First-principles data

We ran a dielectric-dependent hybrid+SOC on the interface of β-Ga1.25Al0.75O3 with β-In0.25Al0.75GaO3 grown on β-Ga2O3(001) and found that its conduction band offset of β-In0.25Al0.75GaO3 with respect to β-Ga1.25Al0.75O3 is -0.207 eV, its theoretical Eg(β-Ga1.25Al0.75O3) is 5.714 eV and its theoretical Eg(β-In0.25Al0.75GaO3) is 5.496 eV.